Computed values

[vdW-DF3-opt1] NbS (space group #156), Nb-site Cu (CuNb), 1 in 18 (remark: doubtful: it includes the strain energy of another functional's geometry): substitutional energy = 1.57 eV
[HSE] In₆NP₅ (space group #156), N-site Si (SiN), 1 in 4: substitutional energy = -0.35 eV
[DFT-LDA] tetragonal WO3 (space group P4/ncc), Hf substituting for W, 1 in 8 (remark: doubtful: it includes the strain energy of another functional's geometry): substitutional energy = 0.29 eV
[HSE] BaCu₂O₂ (space group #141), O-site H (HO), 1 in 12 (remark: doubtful: it includes the strain energy of another functional's geometry): substitutional energy = 4.68 eV
[r²SCAN] orthorhombic CaGe₂O₅, Ca-site Na (NaCa), 1 in 4: substitutional energy = 5.75 eV
[DFT-LDA] pavonite (AgBi₃S₅), Bi-site Sb (SbBi) (site 1 of 3), 1 in 18 (remark: doubtful: it includes the strain energy of another functional's geometry): substitutional energy = 0.32 eV
[PET-OMat-S (machine-learned potential)] PtAg₃ (space group #221), Ag-site Mg (MgAg), 1 in 24: substitutional energy = -1.44 eV
[GAM] Sn₂Ge₂Si₃ (space group #1), Si-site P (PSi) (site 5 of 6), 1 in 12 (remark: doubtful: it includes the strain energy of another functional's geometry): substitutional energy = 0.37 eV